Computed values

Cl-on-Al substitutional defect at a CsCl-type NiAl Σ5 (310)[001] symmetric tilt CSL boundary, 3.86 solute atoms per nm² / r2SCAN + Landauer transport (remark: this method missed its lab check on pure metals' clean boundaries; the solute changed the boundary's structure; may not be converged) / specific resistance added to the clean boundary's 0.971 fΩ m² / specific resistance 1.55 fΩ m² / mean electron reflection probability 60.7 % / Landauer conductance per area 0.3927 ×10¹⁵ S/m²
C interstitial at the asymmetric Σ17 (1 -5 5)/(-7 -1 1) grain boundary in bcc Mo (misorientation 61.9°), site ranked 61 of 64 from the most stable by a learned potential, 0.71 solute atoms per nm² / LAK + Landauer transport (remark: the same calculation in r2SCAN missed its lab check on pure metals' clean boundaries) / specific resistance added to the clean boundary's 0.053 fΩ m² / specific resistance 1.08 fΩ m² / mean electron reflection probability (incident from the (1 -5 5) grain) 54.3 % / mean electron reflection probability (incident from the (-7 -1 1) grain) 57.0 % / Landauer conductance per area 0.5163 ×10¹⁵ S/m²
B segregated to the Σ3 (111)[1-10] symmetric tilt GB in body-centred cubic W, interstitial, 5.75 solute atoms per nm² / r2SCAN + Landauer transport (remark: this method missed its lab check on pure metals' clean boundaries; may not be converged) / specific resistance added to the clean boundary's 0.36 fΩ m² / specific resistance 1.83 fΩ m² / mean electron reflection probability 60.7 % / Landauer conductance per area 0.3322 ×10¹⁵ S/m²
Mo-doped Σ5 (310)[001] symmetric tilt grain boundary in fcc Cu, substituting for Cu, 4.95 solute atoms per nm² / PBEsol + Landauer transport (remark: the same calculation in r2SCAN missed its lab check on pure metals' clean boundaries; what a magnetic solute adds depends strongly on the functional; the functionals differ on the solute's moment; may not be converged; its magnetic state is unsure) / specific resistance added to the clean boundary's 0.743 fΩ m² / specific resistance 0.894 fΩ m² / mean electron reflection probability 50.6 % / Landauer conductance per area 0.5663 ×10¹⁵ S/m²
Al replacing Ni at a (110) twin boundary in NiSi (MnP-type), 2.94 solute atoms per nm² / r2SCAN + Landauer transport (remark: this method missed its lab check on pure metals' clean boundaries; the solute changed the boundary's structure; may not be converged) / specific resistance added to the clean boundary's 0.11 fΩ m² / specific resistance 1.28 fΩ m² / mean electron reflection probability 43.7 % / Landauer conductance per area 0.3405 ×10¹⁵ S/m²
Co at the symmetric tilt GB in hcp Ru with boundary plane (11-22) and tilt axis [1-100], substituting for Ru, 4.23 solute atoms per nm² / r2SCAN + Landauer transport (remark: this method missed its lab check on pure metals' clean boundaries; the functionals differ widely on the added resistance; what a magnetic solute adds depends strongly on the functional; the functionals differ on the solute's moment; may not be converged) / specific resistance added to the clean boundary's 0.1 fΩ m² / specific resistance 0.492 fΩ m² / mean electron reflection probability 45.2 % / Landauer conductance per area 0.9199 ×10¹⁵ S/m²
(101) symmetric tilt grain boundary about the [010] axis in θ-CuAl2, with Ag replacing Cu, 4.34 solute atoms per nm² / PBEsol + Landauer transport (remark: the same calculation in r2SCAN missed its lab check on pure metals' clean boundaries; a lower structure of the clean boundary exists; the solute changed the boundary's structure; may not be converged) / specific resistance added to the clean boundary's 0.138 fΩ m² / specific resistance 0.776 fΩ m² / mean electron reflection probability 44.0 % / Landauer conductance per area 0.5666 ×10¹⁵ S/m²
Cl substituting for Si at the Σ11 (113)[1-10] symmetric tilt grain boundary in fluorite CoSi2, 2.13 solute atoms per nm² / PBEsol + Landauer transport (remark: the same calculation in r2SCAN missed its lab check on pure metals' clean boundaries; may not be converged) / specific resistance added to the clean boundary's 0.16 fΩ m² / specific resistance 2.03 fΩ m² / mean electron reflection probability 62.2 % / Landauer conductance per area 0.3059 ×10¹⁵ S/m²